Calculated properties

Crystal & System & Method & Remark & Result \\
\hline
low-density amorphous InGaZnO$_4$ (4.75 g/cm³) & Ga atom (bonded to 4 O; 3.85 Å from the defect) at an O vacancy (charge +2; the missing O was bonded to 2 In and 1 Ga; nearest metals In at 2.1 Å, In at 2.3 Å, Ga at 2.7 Å, Ga at 3.3 Å and Ga at 3.9 Å) & r2SCAN meta-GGA & such values missed their lab check; a learned potential made the glass & quadrupole coupling C_Q of ⁷¹Ga -27.0 MHz; field-gradient asymmetry η 0.79 \\
amorphous In-Ga-Zn oxide (In:Ga:Zn = 1:3:2) & Ga atom (bonded to 4 O; 3.51 Å from the defect) at interstitial H (charge -1; as a hydroxyl; nearest metals Ga at 2.4 Å, Zn at 2.6 Å, In at 2.9 Å, Zn at 3.0 Å and Zn at 3.0 Å) & r2SCAN meta-GGA & such values missed their lab check; a learned potential made the glass; metals trap two of the electrons, and in HSE06 such forms are almost never as stable as charge +1; includes a lasting rearrangement of the glass & quadrupole coupling C_Q of ⁷¹Ga 9.9 MHz; field-gradient asymmetry η 0.46 \\
amorphous Ga$_2$O$_3$ & Ga atom (bonded to 4 O; to 5 O without the defect; 2.18 Å from the defect) at interstitial H (charge -1; as a hydroxyl; nearest metals Ga at 2.2 Å, Ga at 2.7 Å, Ga at 3.0 Å, Ga at 3.2 Å and Ga at 3.3 Å) & LAK on r2SCAN geometries & such values missed their lab check; a learned potential made the glass; metals trap two of the electrons, and in HSE06 such forms are almost never as stable as charge +1; includes a lasting rearrangement of the glass & quadrupole coupling C_Q of ⁷¹Ga 20.5 MHz \\
amorphous Ga-Zn-O with Ga:Zn = 1:5 & Ga atom (bonded to 4 O; 3.26 Å from the defect) at an O vacancy (charge 0; the missing O was bonded to 1 Ga and 2 Zn; nearest metals Ga at 1.6 Å, Zn at 1.6 Å, Zn at 1.7 Å, Zn at 3.2 Å and Ga at 3.3 Å) & r2SCAN meta-GGA & such values missed their lab check; a learned potential made the glass & quadrupole coupling C_Q of ⁷¹Ga 26.3 MHz; field-gradient asymmetry η 0.62 \\
amorphous In-Ga-Zn-O (In:Ga:Zn = 2:2:1) & Ga atom (bonded to 4 O at 1.80 to 1.88 Å), pristine, quenched model 3 & HSE06 on r2SCAN geometries & such values missed their lab check; a learned potential made the glass & quadrupole coupling C_Q of ⁷¹Ga 16.3 MHz \\
amorphous In-Ga-O with In:Ga = 1:5 & Ga atom (bonded to 4 O; 3.94 Å from the defect) at an O vacancy (charge 0; the missing O was bonded to 1 In and 2 Ga; nearest metals In at 1.5 Å, Ga at 1.8 Å, Ga at 2.5 Å, Ga at 3.4 Å and Ga at 3.7 Å) & HSE06 on r2SCAN geometries & such values missed their lab check; a learned potential made the glass & quadrupole coupling C_Q of ⁷¹Ga 14.6 MHz \\
amorphous In-Ga-Zn oxide (In:Ga:Zn = 1:4:1) & Ga atom (bonded to 5 O; 3.36 Å from the defect) at interstitial H (charge -1; as H on metal; nearest metals Ga at 1.5 Å, Zn at 1.7 Å, Ga at 2.9 Å, Ga at 3.3 Å and Ga at 3.4 Å) & r2SCAN meta-GGA & such values missed their lab check; a learned potential made the glass; usually not the lowest form at this charge & quadrupole coupling C_Q of ⁷¹Ga 11.7 MHz; field-gradient asymmetry η 0.68 \\
amorphous In-Ga-O with In:Ga = 1:1 & Ga atom (bonded to 4 O; 3.79 Å from the defect) at an O vacancy holding two H (charge +2; as one H on metal and a hydroxyl; the missing O was bonded to 1 In and 2 Ga; nearest metals Ga at 1.8 Å, Ga at 1.9 Å, In at 2.4 Å, Ga at 3.4 Å and In at 3.8 Å) & HSE06 on r2SCAN geometries & such values missed their lab check; a learned potential made the glass & quadrupole coupling C_Q of ⁷¹Ga 7.9 MHz \\
amorphous In-Ga-Zn-O (In:Ga:Zn = 1:2:1) & Ga atom (bonded to 5 O; to 4 O without the defect; 2.58 Å from the defect) at interstitial H (charge -1; as a hydroxyl; nearest metals Ga at 2.5 Å, Ga at 2.6 Å, Zn at 2.6 Å, In at 2.8 Å and Ga at 2.8 Å) & HSE06 on r2SCAN geometries & such values missed their lab check; a learned potential made the glass; it may ionize in a larger cell; metals trap two of the electrons, and in HSE06 such forms are almost never as stable as charge +1; the sign means little, as η is near 1 & quadrupole coupling C_Q of ⁷¹Ga 16.7 MHz \\